Calculated properties

With AMSET (on r2SCAN's bands), we obtain for calcium aluminum oxide (Ca₂Al₂O₅) [Ima2] (wavelength: 193, thickness: 2000, diameter: 80, bias: 5, gap: HSE06, bands: semilocal, electron mobility: 18) (remark: with an input set by hand) a mobility of holes in the photodiode of 14.7 cm²/(V s).

With a device simulation on DFT inputs, we obtain for AgCuCdSnS₄ [I4̄] (wavelength: 850, thickness: 800, diameter: 10, bias: 2.8, gap: HSE06, bands: hse06, hole mobility: 16) (remark: with an input set by hand) a mobility of holes in the photodiode of 16.0 cm²/(V s).

Calculations on rocksalt NaBr [Fm3̄m] (wavelength: 193, thickness: 2000, diameter: 50, bias: 3, gap: HSE06, bands: semilocal, hole mobility: 20) with a device simulation on DFT inputs (remark: with an input set by hand) yield a mobility of holes in the photodiode of 20.0 cm²/(V s).

With AMSET (on r2SCAN's bands), we obtain for Bi4(P2Se6)3 [P21/c] (wavelength: 630, thickness: 600, diameter: 10, bias: 0.5, gap: HSE06, bands: semilocal, electron mobility: 10) (remark: with an input set by hand) a mobility of holes in the photodiode of 3.3 cm²/(V s).

Calculations on hexagonal YInO₃ [P6₃cm] with AMSET (on r2SCAN's bands) yield a mobility of holes in the photodiode of 8.1 cm²/(V s).

With AMSET (on r2SCAN's bands), we obtain for zinc vanadium nitride (Zn₂VN₃) [Cmc2₁] (wavelength: 405, thickness: 400, diameter: 20, bias: 0.8, gap: HSE06, bands: semilocal, electron mobility: 15) (remark: with an input set by hand) a mobility of holes in the photodiode of 60.0 cm²/(V s).

Calculations on CaGeO₃ wollastonite (wavelength: 193, thickness: 2000, diameter: 50, bias: 3, gap: HSE06, bands: semilocal, electron mobility: 32) with AMSET (on r2SCAN's bands) (remark: with an input set by hand) yield a mobility of holes in the photodiode of 1.3 cm²/(V s).

With AMSET (on r2SCAN's bands), we obtain for La2S3 [Pnma] (wavelength: 670, thickness: 2000, diameter: 20, bias: 3, gap: HSE06, bands: semilocal, electron mobility: 30) (remark: with an input set by hand) a mobility of holes in the photodiode of 14.0 cm²/(V s).

With AMSET (on HSE06's bands), we obtain for Sc4C3 [I-43d] (wavelength: 850, thickness: 800, diameter: 10, bias: 2.8, gap: HSE06, bands: hse06, electron mobility: 120) (remark: with an input set by hand) a mobility of holes in the photodiode of 736.9 cm²/(V s).